Calculated properties

[r2SCAN+rVV10] a-HfO2 with an OH site density of 6.7 sites/nm², reaction Hf(NMe2)4 → HfC8H24N4(H)* (in which the surface's O-H bond parts, with what it took from the surface in brackets; Hf(NMe2)4 = tetrakis(dimethylamido)hafnium) at a full inhibitor layer of FC6H4NH2 (bound by FC6H4NH2 + OH* → C6H5NF* + H2O; 3.3 per nm²), in-plane cell area 1.19 nm² (remark: one patch of a glass that a learned potential made): transition-state N–H distance (reacting atoms) = 1.34 Å, transition-state O–H distance (reacting atoms) = 1.21 Å
[transition-state theory on optB88-vdW//r2SCAN+rVV10] clean TiN(100), reaction MoO2Cl2 → MoO2Cl* + Cl* at a full inhibitor layer of 2,2,6,6-tetramethyl-3,5-heptanedione (enol) (bound by Hthd → C11H19O2* + ½ H2; 1.7 per nm²), 1.78 nm² supercell, gas pressure 10 Pa (remark: not checked against measurements; from a constrained structure, not a true saddle; its electronic state is in doubt; the adsorbed precursor is ionized, so this holds only at about one per cell; the rate leaves out the wait in a deeper state, so may be far too fast; the top may be a constrained point on the way into the layer; with estimated vibrations): Arrhenius activation energy for reaction from the adsorbed state (400 °C) = 0.26 eV, log10 of the rate constant from the adsorbed state in s⁻¹ at 400 °C = 10.2
[transition-state theory on optB88-vdW//r2SCAN+rVV10] dried amorphous SiO2, with strained, exposed Si and 1.4 free OH per nm², reaction O-H* + HfCl4 → O-HfCl3* + HCl, 1.45 nm² cell, gas at 10 Pa (remark: r2SCAN+rVV10 missed its lab check on sticking probabilities; a lower path may exist; one patch of a glass that a learned potential made; the slab has a lower form; with estimated vibrations): log10 of the rate constant from the adsorbed state in s⁻¹ at 250 °C = 5.5
[transition-state theory on optB88-vdW//r2SCAN+rVV10] bare Ru(0001) surface, reaction Ru(tmm)(CO)3 → Ru(tmm)(CO)2* + CO* (Ru(tmm)(CO)3 = tricarbonyl(trimethylenemethane)ruthenium) at a full inhibitor layer of diethyl sulfide (bound by Et2S → C2H5S* + C2H5*; 2.5 per nm²), 1.57 nm² supercell, gas pressure 10 Pa (remark: not checked against measurements; from a constrained structure, not a true saddle; the inhibitors move aside, over an unknown barrier; the top may be a constrained point on the way into the layer; with estimated vibrations): Arrhenius activation energy for reaction from the adsorbed state (250 °C) = 1.11 eV, log10 of the rate constant from the adsorbed state in s⁻¹ at 250 °C = 2.1, log10 of the rate constant of the reverse reaction in s⁻¹ at 250 °C = -5.2, log10 of the reaction probability per surface collision at 250 °C = -8.5
[transition-state theory on optB88-vdW//r2SCAN+rVV10] bare Cu(111), reaction [C2H5O]* + Hf(NMe2)4 → NMe2* + [C2H5O]Hf(NMe2)3 (Hf(NMe2)4 = tetrakis(dimethylamido)hafnium) at a full inhibitor layer of ethanol (bound by EtOH → C2H5O* + ½ H2; 4.7 per nm²), 1.48 nm² cell, gas at 10 Pa (remark: not checked against measurements; from a constrained structure, not a true saddle; the separated products may be too high; the top may be a constrained point on the way into the layer; with estimated vibrations): log10 of the net turnover frequency in s⁻¹ at 150 °C, neglecting competing reactions = -4.9, log10 of the net turnover frequency in s⁻¹ at 250 °C, neglecting competing reactions = -5.0, log10 of the net turnover frequency in s⁻¹ at 350 °C, neglecting competing reactions = -5.0
[transition-state theory on optB88-vdW//r2SCAN+rVV10] bare W(110) surface, Mo(CO)6 adsorbed on a full inhibitor layer of (dimethylamino)dimethyl(octyl)silane (bound by SiMe2(nOct)(NMe2) → SiC11H26N* + CH3*; 1.3 per nm²), 1.48 nm² supercell, gas pressure 10 Pa (remark: not checked against measurements; it binds more strongly between the inhibitors; with estimated vibrations): common logarithm of the fraction of sites occupied by the intact molecule at equilibrium at 250 °C, disregarding reactions = -5.3